| crystal | symmetry | case | theory | result |
|---|---|---|---|---|
| C15 TiCo$_{2}$ | - | Ge substituting for Ti, x_Ge = 12.5% | DFT (PBEsol) | density of states within about 0.4 eV of the Fermi energy 1.391 states/eV per atom; spin polarization around the Fermi energy -6.12 %; M$_{tot}$ per cell 1.994 μB; maximum local spin moment 0.202 μB |
| monoclinic Mo1 Ni4 Si4 Ti3 | Pm | neutral Ti vacancy (site 2 of 3), cell size N$_{atoms}$ = 24 | DFT (PBEsol) | density of states within about 0.4 eV of the Fermi energy 0.581 states/eV per atom |